Relaxed structures from a DFT study of an O vacancy near the interface of Al2SiO5 on GaN(0001)

They can include metastable forms and reference structures, such as a clean host or a free molecule. Learned potentials proposed many of the starting structures, and made any amorphous part.

A periodic cell (Al30Ga75H4N75O75Si15, charge +1, net moment 1 μB), relaxed in r2SCAN:
274
Lattice="11.4785 0 0 -0.4415 11.47 0 0.5053 -0.5656 23.5528" pbc="T T T"
N 0.548 1.638 0.045
N 7.264 8.571 0.015
N 1.051 10.136 0.033
N 8.168 5.544 0.102
N 10.313 7.86 0.071
N 9.431 10.856 0.067
Ga 5.471 1.453 0.429
Ga 8.515 0.695 0.503
Ga 4.562 4.508 0.513
Ga 2.333 2.188 0.617
Ga 7.724 3.731 0.616
Ga 1.523 5.268 0.557
Ga 6.752 6.807 0.639
Ga 3.665 7.529 0.568
Ga 5.913 9.824 0.578
Ga 2.857 10.567 0.621
Ga 10.822 2.99 0.719
Ga 9.953 6.03 0.667
Ga 0.615 8.34 0.677
Ga 8.956 9.076 0.725
Ga -0.282 11.369 0.729
N 5.456 1.461 2.416
N 8.518 0.692 2.48
N 7.655 3.747 2.537
N 4.564 4.492 2.483
N 1.499 5.285 2.524
N 3.664 7.57 2.538
N 5.894 9.888 2.531
N 2.351 2.207 2.555
N 10.759 2.986 2.635
N 9.884 6.052 2.604
N 6.77 6.812 2.586
N 0.602 8.344 2.603
N 8.98 9.108 2.64
N 2.801 10.631 2.562
N -0.301 11.384 2.641
Ga 6.761 0.2 3.169
Ga 3.7 0.947 3.178
Ga 8.971 2.462 3.199
Ga 5.878 3.231 3.154
Ga 2.808 3.998 3.181
Ga 11.214 4.781 3.23
Ga 8.098 5.542 3.212
Ga 4.991 6.286 3.166
Ga 1.925 7.06 3.223
Ga 7.196 8.602 3.228
Ga 4.126 9.353 3.192
Ga 9.392 10.903 3.242
Ga 0.6 1.702 3.261
Ga 10.313 7.838 3.259
Ga 1.047 10.126 3.257
N 6.755 0.208 5.133
N 3.671 0.958 5.142
N 8.961 2.481 5.149
N 5.869 3.25 5.113
N 2.78 4.01 5.139
N 4.979 6.306 5.125
N 0.58 1.714 5.205
N 11.183 4.784 5.174
N 8.083 5.546 5.16
N 1.898 7.082 5.171
N 10.296 7.858 5.2
N 7.189 8.617 5.176
N 4.106 9.376 5.151
N 1.021 10.146 5.201
N 9.396 10.913 5.187
Ga 8.514 0.711 5.82
Ga 5.427 1.476 5.786
Ga 2.349 2.232 5.815
Ga 10.724 2.998 5.803
Ga 7.632 3.756 5.779
Ga 4.545 4.529 5.771
Ga 1.47 5.296 5.802
Ga 9.852 6.064 5.797
Ga 6.738 6.823 5.78
Ga 3.672 7.59 5.791
Ga 0.587 8.365 5.838
Ga 8.954 9.129 5.828
Ga 5.861 9.897 5.804
Ga 2.788 10.649 5.827
Ga 0.122 -0.067 5.852
N 5.405 1.492 7.741
N 7.621 3.765 7.738
N 4.52 4.546 7.727
N 9.843 6.082 7.745
N 6.721 6.838 7.733
N 3.659 7.607 7.742
N 11.572 -0.058 7.825
N 8.514 0.723 7.779
N 2.318 2.24 7.788
N 10.707 3.01 7.763
N 1.45 5.318 7.753
N 0.579 8.397 7.796
N 8.945 9.142 7.788
N 5.845 9.915 7.764
N 2.761 10.66 7.801
Ga 8.062 5.568 8.324
Ga 6.74 0.236 8.387
Ga 3.658 0.969 8.418
Ga 0.535 1.731 8.412
Ga 8.945 2.505 8.413
Ga 5.84 3.281 8.364
Ga 2.764 4.041 8.383
Ga 11.162 4.798 8.363
Ga 4.957 6.324 8.389
Ga 1.904 7.107 8.394
Ga 10.287 7.87 8.39
Ga 7.167 8.623 8.382
Ga 4.087 9.372 8.429
Ga 0.998 10.179 8.483
Ga 9.359 10.913 8.485
N 6.732 0.279 10.331
N 5.814 3.306 10.316
N 11.158 4.806 10.322
N 8.063 5.588 10.259
N 1.896 7.122 10.337
N 10.306 7.874 10.343
N 7.141 8.622 10.327
N 3.641 0.985 10.403
N 0.496 1.738 10.396
N 8.939 2.532 10.402
N 2.732 4.055 10.357
N 4.934 6.317 10.352
N 4.076 9.361 10.392
N 0.969 10.226 10.517
N 9.306 10.92 10.504
Ga 2.274 2.262 10.892
Ga 7.582 3.837 10.891
Ga 1.428 5.359 10.93
Ga 9.819 6.094 10.855
Ga 6.71 6.83 10.89
Ga 5.848 9.935 10.93
Ga 5.415 1.519 10.962
Ga 10.696 3.06 10.99
Ga 4.499 4.561 10.986
Ga 0.583 8.382 10.97
Ga 11.49 -0.004 11.117
Ga 8.437 0.78 11.091
Ga 3.647 7.584 11.105
Ga 8.9 9.065 11.056
Ga 2.806 10.655 11.075
H 8.928 8.678 12.538
O 7.492 3.896 12.744
O 9.756 5.759 12.716
O 6.796 6.472 12.688
O 5.958 10.386 12.663
O 5.453 1.857 12.844
O 2.198 2.194 12.785
O 1.14 5.575 12.819
O 0.96 8.286 12.829
O 11.084 3.242 12.92
O 4.162 4.213 12.862
O 3.549 7.181 12.9
O 3.223 10.584 12.87
O 11.088 0.484 13.045
O 8.339 1.193 13.052
Al 3.866 2.361 13.521
Al 11.123 4.926 13.451
Al 8.153 5.496 13.505
Al 0.599 1.921 13.599
Al 7.056 2.378 13.572
Al 2.055 6.835 13.711
Al 9.525 0.226 14.026
Si 6.414 10.142 14.148
O 8.097 10.18 14.1
Si 0.456 8.929 14.244
Al 6.299 7.102 14.278
Si 2.758 10.886 14.34
Si 4.219 4.841 14.375
O 1.178 10.399 14.425
O 10.392 9.015 14.476
O 3.372 1.015 14.649
O 8.074 7.067 14.648
O 5.929 8.707 14.698
O 8.723 4.468 14.824
O 5.468 5.68 14.86
Al 8.753 8.676 14.906
O 2.843 5.578 14.953
O 3.999 3.332 15.095
O 1.032 7.635 15.133
O 6.432 -0.245 15.248
O 6.78 2.63 15.256
O 11.235 5.184 15.252
O 0.779 1.919 15.357
O 9.993 0.598 15.704
O 3.421 10.243 15.725
Si 9.777 4.662 15.952
Al 0.477 0.43 16.316
Al 3.232 1.969 16.256
Al 11.488 6.712 16.49
O 8.533 9.246 16.491
O 10.124 3.208 16.62
Al 4.999 10.989 16.643
Si 6.224 2.377 16.715
Al 2.648 5.099 16.691
O 4.951 1.311 16.772
O 0.389 10.226 16.761
O 9.659 6.005 16.877
O 2.288 0.669 17.043
O 2.188 3.405 16.997
Al 9.386 1.496 17.189
Al 0.429 2.951 17.31
O 1.474 6.203 17.343
Al 2.418 10.467 17.266
O 7.494 1.67 17.567
O 5.6 3.584 17.588
O 3.894 6.017 17.617
O 10.957 7.907 17.65
O 11.267 1.244 17.845
O 6.736 6.467 17.797
Si 8.049 9.646 17.93
O 6.41 10.037 17.887
Si 0.231 9.226 18.037
O 1.902 8.906 18.097
O 3.998 10.562 18.119
Al 8.475 6.609 18.239
O 9.236 -0.322 18.342
Si 5.289 6.454 18.444
Al 2.58 7.24 18.435
O 11.447 3.97 18.676
O 8.327 8.32 18.839
O 4.609 7.921 18.883
O 9.284 2.444 18.992
Al 5.134 9.627 19.054
Al 10.723 0.089 19.244
Al 5.063 3.652 19.241
O 8.983 5.162 19.185
O 11.206 10.12 19.247
Si 9.99 3.941 19.37
Al 7.667 1.763 19.456
O 5.258 5.379 19.699
O 2.089 6.924 20.014
O 6.285 2.72 20.098
O 3.774 2.928 20.07
O 7.268 0.275 20.212
O 5.413 9.873 20.835
O 10.772 0.827 20.905
O 10.374 3.703 21.002
O 1.859 -0.386 21.265
O 8.2 2.298 21.278
O 1.3 2.587 21.346
O 9.408 7.253 21.285
O 6.321 7.509 21.269
O 2.971 9.016 21.341
O 8.084 9.756 21.296
O 2.253 4.783 21.379
Si 6.803 10.699 21.402
Al 2.955 3.213 21.508
O 6.944 4.693 21.544
Al 5.666 5.896 21.539
O 0.286 6.053 21.476
Si 2.41 6.398 21.498
O 4.051 6.701 21.534
O 0.262 8.656 21.461
Si 6.856 3.119 21.626
Al 0.493 4.279 21.647
Al 0.928 0.948 21.739
Al 9.831 2.133 21.7
Al 7.938 8.066 21.659
Al 4.624 8.432 21.664
Si 1.565 9.582 21.815
Si 10.881 7.332 21.867
H 4.09 0.283 22.504
H 8.648 5.036 22.635
H 9.94 10.209 22.601
N 7.224 -0.398 23.185
N 6.429 2.685 23.28
N 3.337 3.334 23.396
N 2.343 6.543 23.384
N 4.176 0.343 23.522
N 9.604 1.92 23.525
N 11.733 4.168 23.542
N 5.517 5.719 23.515
N 4.677 8.749 23.528

A periodic cell (Al30Ga75H4N75O75Si15), relaxed in r2SCAN:
274
Lattice="11.4785 0 0 -0.4415 11.47 0 0.5053 -0.5656 23.5528" pbc="T T T"
N 3.597 0.926 0.026
N 0.475 1.667 0.044
N 2.702 3.964 0.034
N 10.276 7.842 0.046
N 1 10.135 0.028
N 8.073 5.553 0.096
N 7.255 8.612 0.078
N 9.389 10.872 0.088
Ga 8.465 0.716 0.533
Ga 5.389 1.499 0.512
Ga 3.62 7.536 0.525
Ga 10.694 3.002 0.641
Ga 7.576 3.732 0.564
Ga 4.501 4.509 0.58
Ga 1.421 5.297 0.59
Ga 9.876 6.006 0.609
Ga 6.694 6.83 0.634
Ga 0.585 8.329 0.636
Ga 5.845 9.827 0.58
Ga 2.821 10.555 0.585
Ga 2.25 2.201 0.663
Ga 8.953 9.084 0.739
Ga -0.319 11.383 0.708
N 8.474 0.684 2.503
N 5.396 1.447 2.488
N 7.598 3.738 2.526
N 4.506 4.496 2.549
N 3.61 7.56 2.527
N 5.845 9.878 2.543
N 2.293 2.196 2.595
N 10.691 2.98 2.588
N 1.426 5.293 2.554
N 9.827 6.039 2.567
N 6.719 6.81 2.589
N 0.559 8.332 2.576
N 2.756 10.619 2.55
N -0.343 11.38 2.628
N 8.953 9.1 2.652
Ga 6.713 0.185 3.177
Ga 3.64 0.927 3.189
Ga 0.532 1.701 3.24
Ga 8.914 2.468 3.178
Ga 5.83 3.23 3.166
Ga 2.744 3.998 3.184
Ga 11.146 4.767 3.204
Ga 8.046 5.526 3.181
Ga 4.939 6.289 3.165
Ga 1.879 7.059 3.219
Ga 10.278 7.814 3.232
Ga 7.157 8.593 3.209
Ga 4.074 9.338 3.173
Ga 1.004 10.113 3.228
Ga 9.358 10.897 3.232
N 6.718 0.182 5.138
N 3.626 0.932 5.15
N 8.922 2.463 5.133
N 5.829 3.233 5.123
N 2.736 3.99 5.144
N 8.045 5.525 5.139
N 4.94 6.292 5.127
N 4.066 9.351 5.139
N 0.535 1.695 5.188
N 11.14 4.759 5.153
N 1.862 7.062 5.168
N 10.266 7.829 5.179
N 7.155 8.595 5.162
N 0.985 10.121 5.179
N 9.365 10.89 5.176
Ga 11.573 -0.089 5.829
Ga 8.483 0.689 5.794
Ga 5.387 1.455 5.772
Ga 2.306 2.21 5.803
Ga 10.685 2.977 5.782
Ga 7.595 3.737 5.762
Ga 4.502 4.512 5.763
Ga 1.426 5.273 5.787
Ga 9.814 6.036 5.773
Ga 6.702 6.799 5.761
Ga 3.636 7.57 5.788
Ga 0.553 8.343 5.822
Ga 8.923 9.1 5.796
Ga 5.823 9.865 5.787
Ga 2.752 10.619 5.813
N 8.496 0.686 7.745
N 5.377 1.461 7.72
N 10.688 2.974 7.735
N 7.596 3.731 7.715
N 4.49 4.514 7.716
N 1.423 5.279 7.736
N 9.819 6.04 7.718
N 6.692 6.796 7.713
N 3.632 7.57 7.736
N 5.815 9.867 7.743
N 11.56 -0.094 7.796
N 2.296 2.204 7.773
N 0.558 8.363 7.776
N 8.923 9.097 7.751
N 2.742 10.617 7.78
Ga 6.714 0.195 8.334
Ga 5.813 3.251 8.346
Ga 11.139 4.758 8.347
Ga 8.038 5.533 8.301
Ga 3.635 0.925 8.398
Ga 0.516 1.698 8.393
Ga 8.928 2.472 8.375
Ga 2.739 4.006 8.38
Ga 4.929 6.285 8.389
Ga 1.878 7.063 8.383
Ga 10.266 7.826 8.361
Ga 7.146 8.578 8.354
Ga 4.058 9.329 8.43
Ga 9.344 10.867 8.433
Ga 0.985 10.143 8.468
N 8.049 5.544 10.228
N 6.715 0.22 10.257
N 8.937 2.486 10.341
N 5.8 3.269 10.289
N 2.717 4.007 10.348
N 11.142 4.751 10.298
N 4.912 6.268 10.346
N 1.877 7.063 10.316
N 10.295 7.815 10.301
N 7.132 8.564 10.293
N 3.637 0.922 10.367
N 0.496 1.693 10.363
N 4.054 9.303 10.395
N 9.307 10.854 10.425
N 0.976 10.182 10.48
Ga 7.578 3.787 10.85
Ga 9.807 6.039 10.835
Ga 5.412 1.466 10.902
Ga 2.283 2.206 10.878
Ga 1.406 5.307 10.932
Ga 6.693 6.776 10.876
Ga 0.567 8.335 10.945
Ga 5.838 9.881 10.885
Ga 8.433 0.709 10.979
Ga 10.689 3.002 10.976
Ga 4.483 4.513 11.023
Ga 8.894 9.011 11.009
Ga 11.488 -0.062 11.06
Ga 3.613 7.52 11.12
Ga 2.806 10.608 11.114
H 8.978 8.617 12.486
O 6.054 10.341 12.591
O 7.537 3.816 12.698
O 9.732 5.658 12.676
O 6.779 6.391 12.664
O 0.967 8.285 12.743
O 5.498 1.768 12.764
O 2.268 2.038 12.75
O 1.097 5.504 12.812
O 11.127 0.37 12.935
O 8.373 1.087 12.858
O 11.112 3.153 12.896
O 4.15 4.158 12.858
O 3.524 7.084 12.902
O 3.307 10.591 12.896
Al 7.121 2.252 13.447
Al 0.645 1.789 13.54
Al 3.929 2.22 13.521
Al 11.084 4.843 13.46
Al 8.136 5.431 13.482
Al 2.133 6.586 13.798
Al 9.536 0.181 13.9
O 8.176 10.09 14.03
Si 6.488 10.079 14.08
Si 0.569 8.832 14.204
Al 6.292 7.047 14.261
Si 4.241 4.702 14.438
Si 2.92 10.806 14.425
O 10.503 8.86 14.478
O 1.406 10.184 14.547
O 8.085 7.027 14.592
O 5.943 8.667 14.612
O 3.525 0.933 14.741
O 5.423 5.67 14.846
Al 8.841 8.604 14.833
O 8.652 4.485 14.868
O 4.307 3.162 15.004
O 2.769 5.268 14.978
O 6.538 -0.281 15.149
O 7.111 2.38 15.129
O 1.137 7.508 15.064
O 0.911 1.769 15.219
O 11.075 5.262 15.236
O 9.807 0.761 15.477
O 3.661 10.237 15.827
Si 9.662 4.715 16.025
Al 3.653 1.984 16.403
Al 11.553 6.718 16.42
O 8.609 9.099 16.445
Al 0.856 0.668 16.526
Si 6.603 2.427 16.612
Al 2.117 4.528 16.715
O 0.079 10.46 16.707
Al 5.277 11.006 16.66
O 5.323 1.387 16.837
O 9.912 3.316 16.857
Al 9.451 1.408 17
O 9.619 6.028 17.014
O 2.541 0.651 17.166
O 6.501 3.885 17.238
O 3.273 3.419 17.294
O 1.494 6.12 17.294
Al 2.778 10.499 17.401
O 7.733 1.59 17.548
O 11.09 7.984 17.531
Al 11.601 3.292 17.672
O 4.003 6.893 17.731
O 6.55 10.092 17.742
Si 8.161 9.682 17.831
O 11.218 1.394 17.887
O 6.743 6.589 17.869
Si 0.225 9.4 17.892
O 1.903 9.052 17.975
O 9.341 -0.323 18.246
Al 8.464 6.789 18.195
O 4.266 10.735 18.24
Al 2.403 7.261 18.32
Si 5.324 6.936 18.627
Al 6.613 4.515 18.852
O 8.424 8.438 18.858
O 11.12 4.183 19.142
Al 10.751 0.124 19.237
O 8.458 5.05 19.209
O 11.263 10.168 19.227
Al 5.511 10.088 19.282
Al 7.534 1.639 19.392
O 9.154 2.418 19.494
O 5.173 8.344 19.451
O 6.416 2.94 19.68
Si 9.631 3.987 19.698
O 5.436 5.612 19.651
O 7.082 0.017 19.946
O 2.072 6.966 19.966
O 10.692 0.86 20.917
O 5.32 10.097 21.176
O 1.776 -0.372 21.296
O 1.408 2.576 21.277
O 10.033 3.782 21.313
O 2.313 4.739 21.274
O 9.371 7.281 21.266
O 2.924 9.009 21.344
O 7.646 1.834 21.404
O 4.656 2.628 21.365
O 0.247 6.016 21.422
Si 2.429 6.373 21.423
O 8.024 9.868 21.372
Si 6.281 2.934 21.517
O 6.761 4.489 21.541
O 4.054 6.689 21.491
O 6.372 7.482 21.456
Al 4.635 8.447 21.515
O 0.226 8.644 21.451
Si 6.749 10.832 21.539
Al 9.428 2.061 21.572
Al 0.439 4.234 21.552
Al 5.667 5.869 21.566
Al 0.85 0.987 21.738
Al 3.074 3.218 21.721
Al 7.938 8.148 21.735
Si 10.862 7.311 21.84
Si 1.525 9.584 21.8
H 4.066 0.353 22.557
H 8.531 4.99 22.63
H 9.89 10.238 22.622
N 7.189 -0.346 23.311
N 2.304 6.524 23.337
N 6.321 2.696 23.424
N 9.469 1.918 23.459
N 11.684 4.168 23.492
N 5.466 5.71 23.546
N 4.629 8.734 23.501

A periodic cell (Al30Ga75H4N75O75Si15, charge +2), relaxed in HSE06:
274
Lattice="11.4785 0 0 -0.4415 11.47 0 0.5053 -0.5656 23.5528" pbc="T T T"
N 3.588 0.849 0.031
N 2.713 3.889 0.049
N 10.285 7.75 0.035
N 7.246 8.516 0.049
N 0.984 10.049 0.042
N 0.485 1.583 0.06
N 8.079 5.461 0.055
N 9.38 10.787 0.09
Ga 8.442 0.605 0.536
Ga 5.388 1.418 0.468
Ga 4.521 4.438 0.538
Ga 3.63 7.435 0.529
Ga 7.586 3.655 0.567
Ga 1.425 5.226 0.585
Ga 9.879 5.925 0.607
Ga 6.701 6.745 0.619
Ga 0.59 8.238 0.637
Ga 5.85 9.743 0.567
Ga 2.798 10.489 0.611
Ga 2.254 2.129 0.684
Ga 10.719 2.921 0.676
Ga 8.949 8.993 0.721
Ga -0.333 11.304 0.726
N 8.463 0.624 2.505
N 5.4 1.399 2.46
N 7.598 3.69 2.524
N 4.516 4.447 2.521
N 3.616 7.503 2.523
N 5.844 9.828 2.53
N 2.293 2.147 2.612
N 10.697 2.929 2.612
N 1.424 5.245 2.554
N 9.826 5.986 2.565
N 6.722 6.756 2.577
N 0.559 8.279 2.581
N 8.949 9.045 2.64
N 2.752 10.568 2.566
N -0.349 11.328 2.645
Ga 6.705 0.138 3.178
Ga 3.645 0.882 3.19
Ga 8.911 2.415 3.179
Ga 5.83 3.181 3.158
Ga 2.751 3.957 3.176
Ga 11.147 4.723 3.217
Ga 8.047 5.479 3.185
Ga 4.946 6.236 3.164
Ga 1.879 7.011 3.223
Ga 10.274 7.766 3.233
Ga 7.157 8.546 3.206
Ga 4.076 9.288 3.175
Ga 0.997 10.063 3.243
Ga 9.35 10.842 3.24
Ga 0.534 1.65 3.26
N 6.713 0.165 5.142
N 8.918 2.44 5.141
N 5.829 3.211 5.124
N 2.737 3.974 5.147
N 8.046 5.507 5.147
N 4.94 6.273 5.131
N 4.066 9.333 5.149
N 3.627 0.913 5.156
N 0.533 1.673 5.209
N 11.136 4.744 5.171
N 1.861 7.048 5.18
N 10.261 7.813 5.188
N 7.154 8.58 5.167
N 0.979 10.103 5.2
N 9.359 10.871 5.191
Ga 11.564 -0.105 5.848
Ga 8.475 0.672 5.809
Ga 5.385 1.437 5.779
Ga 2.306 2.194 5.803
Ga 10.68 2.958 5.791
Ga 7.595 3.719 5.764
Ga 4.505 4.493 5.76
Ga 1.426 5.258 5.788
Ga 9.811 6.027 5.786
Ga 6.705 6.786 5.757
Ga 3.635 7.554 5.791
Ga 0.545 8.328 5.833
Ga 8.921 9.086 5.812
Ga 5.823 9.855 5.794
Ga 2.747 10.607 5.82
N 5.369 1.469 7.733
N 7.596 3.743 7.729
N 4.493 4.522 7.725
N 1.419 5.295 7.75
N 9.816 6.067 7.743
N 6.697 6.815 7.716
N 11.548 -0.079 7.831
N 8.483 0.698 7.774
N 2.293 2.217 7.782
N 10.682 2.982 7.753
N 3.631 7.582 7.758
N 0.546 8.377 7.805
N 8.921 9.117 7.784
N 5.814 9.893 7.763
N 2.732 10.635 7.803
Ga 5.817 3.252 8.345
Ga 11.128 4.771 8.342
Ga 8.034 5.548 8.306
Ga 6.704 0.225 8.376
Ga 3.629 0.949 8.417
Ga 0.518 1.716 8.409
Ga 8.923 2.483 8.394
Ga 2.735 4.017 8.367
Ga 4.946 6.296 8.366
Ga 1.866 7.083 8.377
Ga 10.256 7.853 8.399
Ga 7.139 8.599 8.36
Ga 4.059 9.358 8.42
Ga 0.974 10.162 8.485
Ga 9.331 10.893 8.471
N 8.044 5.586 10.243
N 6.688 0.293 10.318
N 5.805 3.292 10.294
N 2.712 4.054 10.347
N 11.129 4.791 10.297
N 1.869 7.115 10.345
N 7.116 8.611 10.303
N 3.619 0.971 10.397
N 0.505 1.744 10.394
N 8.932 2.526 10.375
N 4.943 6.295 10.354
N 10.287 7.877 10.38
N 4.054 9.349 10.411
N 0.961 10.229 10.529
N 9.286 10.916 10.497
Ga 9.801 6.077 10.841
Ga 2.287 2.261 10.927
Ga 7.576 3.828 10.859
Ga 4.488 4.522 10.947
Ga 1.385 5.339 10.906
Ga 6.721 6.827 10.907
Ga 5.84 9.94 10.901
Ga 5.366 1.529 10.999
Ga 10.687 3.045 10.985
Ga 3.639 7.552 10.977
Ga 0.571 8.397 10.985
Ga 8.861 9.073 11.046
Ga 11.474 0.01 11.099
Ga 8.404 0.781 11.06
Ga 2.799 10.664 11.12
H 8.742 8.694 12.549
O 6.087 10.403 12.61
O 7.499 3.92 12.707
O 9.723 5.729 12.687
O 6.859 6.548 12.73
O 5.372 2.018 12.839
O 2.27 2.311 12.807
O 1.009 5.652 12.768
O 11.101 3.238 12.913
O 4.173 4.401 12.881
O 3.492 6.985 12.878
O 1.082 8.407 12.861
O 3.307 10.626 12.901
O 11.131 0.539 12.985
O 8.332 1.247 12.979
Al 7.014 2.403 13.519
Al 11.061 4.906 13.462
Al 8.155 5.459 13.489
Al 0.684 1.941 13.577
Al 3.867 2.662 13.729
Al 1.818 6.92 13.7
Si 4.075 5.72 13.843
Al 9.575 0.382 13.982
Si 6.476 10.291 14.124
O 10.425 9.239 14.203
O 8.154 10.353 14.182
Si 0.499 9.098 14.274
Al 6.481 7.236 14.36
Si 2.914 10.998 14.389
O 1.344 10.467 14.507
O 3.512 1.115 14.691
O 8.233 7.114 14.661
O 6.113 8.844 14.706
Al 8.844 8.788 14.707
O 2.742 5.785 14.819
O 5.318 6.038 14.754
O 8.721 4.484 14.859
O 6.409 -0.042 15.107
O 0.892 7.72 15.127
O 6.751 2.695 15.16
O 11.161 5.247 15.242
O 0.963 1.847 15.281
O 3.666 3.496 15.372
O 10.011 0.794 15.627
O 3.619 10.347 15.756
Si 9.746 4.715 16.011
Al 0.59 0.48 16.327
Al 3.157 2.005 16.321
Al 2.845 4.896 16.445
Al 11.533 6.694 16.474
O 8.62 8.936 16.467
Al 5.602 -0.226 16.638
O -0.021 10.227 16.585
Si 6.37 2.562 16.686
O 10.181 3.333 16.785
O 5.039 1.565 16.86
O 9.613 6.064 16.932
O 2.336 0.529 17.06
Al 9.443 1.518 17.148
O 2.107 3.362 17.242
O 1.512 6.01 17.169
O 6.693 6.815 17.282
Al 2.735 10.475 17.345
O 7.601 1.626 17.43
O 6.319 3.951 17.447
Al 8.366 7.319 17.431
O 3.917 6.234 17.535
Al 0.41 3.082 17.635
O 6.514 10.24 17.588
O 11.076 7.882 17.676
O 11.355 1.324 17.843
Si 8.089 9.809 17.781
O 1.924 8.959 17.885
Si 0.232 9.32 17.888
O 9.351 -0.276 18.157
Si 5.376 6.759 18.222
O 4.214 10.779 18.189
Al 2.435 7.112 18.262
O 4.938 8.198 18.84
O 8.219 8.54 18.767
O 11.301 3.954 19.034
O 9.331 2.091 19.127
Al 6.756 4.306 19.127
Al 5.435 9.899 19.098
O 11.304 10.214 19.145
Al 10.772 0.165 19.212
O 8.533 4.567 19.197
Al 7.592 1.488 19.348
O 5.71 5.707 19.446
Si 9.792 3.671 19.54
O 6.346 2.652 19.671
O 7.103 -0.104 19.936
O 2.086 6.834 19.889
O 10.729 0.756 20.947
O 5.332 9.838 20.972
O 10.175 3.501 21.163
O 1.81 -0.481 21.311
O 7.808 1.858 21.294
O 1.463 2.462 21.288
O 6.657 4.389 21.29
O 2.331 4.635 21.261
O 9.374 7.157 21.272
O 4.653 2.496 21.388
O 0.307 5.928 21.417
Si 2.398 6.279 21.382
O 4.045 6.582 21.399
O 6.316 7.474 21.38
O 0.209 8.555 21.433
O 2.882 8.84 21.373
O 8.052 9.733 21.361
Si 6.732 10.623 21.446
Si 6.288 2.789 21.464
Al 0.487 4.112 21.55
Al 5.668 5.843 21.454
Al 4.576 8.341 21.63
Al 9.515 1.912 21.704
Al 3.095 3.122 21.746
Al 7.935 8.024 21.699
Al 0.896 0.882 21.755
Si 10.866 7.207 21.826
Si 1.504 9.478 21.822
H 4.025 0.284 22.566
H 8.559 4.917 22.589
H 9.883 10.154 22.625
N 7.153 -0.45 23.217
N 2.323 6.442 23.319
N 6.36 2.616 23.354
N 9.479 1.821 23.537
N 11.683 4.079 23.483
N 5.492 5.635 23.471
N 4.614 8.661 23.525
